DFT results

Formula & Case & Theory & Interatomic distance d(Pd-P) [Å] \\
\hline
gaseous Pd(PF3)⁺ & doublet, cation of: (trifluorophosphine)palladium & ωB97X-D3(BJ) & 2.245 \\